Computed values

a regular Si-N bond near the interface of Si3N4 on the polar faces of Al0.25Ga0.75N (1.1 Å into the amorphous Si3N4 from interface 2, the N face, (000-1), of Al0.25Ga0.75N against Si3N4, total charge 0, reaction: Si-N + H2 → Si-H + H-N) was studied in HSE (remark: one path at one site in one model; the bonds that change differ from those named; not checked against measurements), where its energy of the initial state relative to the neutral site alone and H2 in the gas equals 0.21 eV, its energy of the transition state relative to the neutral site alone and H2 in the gas equals 2.54 eV and its energy of the final state relative to the neutral site alone and H2 in the gas equals 0.23 eV.

Within HISS, a near-interface O vacancy at SiO2 on fully relaxed Si0.25Ge0.75(001) (1.4 Å into the amorphous SiO2 from interface 1, total charge 0, reaction: Si-Si + H2 → Si-H + H-Si) (remark: one path at one site in one model; the reactants have a lower arrangement; not checked against measurements) is found to have an energy of the initial state relative to the neutral site alone and H2 in the gas of 0.08 eV.